{"formula": "reaction Al(CH3CH(CH2)CH3)2(acac)* → Al(CH3CH(CH2)CH3)(acac)* + CH3CH(CH2)CH3* on Al/Cu-terminated θ-CuAl2(101)", "case": "acac: acetylacetonate", "xc": "rev-vdW-DF2", "remark": "this method puts whole depositions too far uphill", "reaction energy for separately adsorbed reactants and products [eV]": -0.73}
{"formula": "alpha-quartz silicon dioxide", "case": "(Al_Si + C_Si) complex, minimum-energy configuration at every charge state", "xc": "HSE06 hybrid DFT", "remark": "not checked against measurements", "donor level (+1/0) above Ev [eV]": 0.44, "pressure coefficient of the energy separation from the VBM up to the (+1/0) level [meV/GPa]": 21, "d[EC − ε(+1/0)]/dP [meV/GPa]": 84}